Computed values

According to DFT (r2SCAN), the recoil ejection of F from the surface of bare p(2×2) buckled-dimer (100) surface of silicon modified by adding 5.1 fluorine atoms per square nanometer (kick along the outward normal to the F atom, which has 1 F-Si bond to the surface and is outermost, 1.18 nm² cell at 0 K) (remark: this method missed its lab check on differences between elements' cohesive energies) has a frozen-atom removal energy (to take neutral F far away with every atom frozen) of 5.72 eV.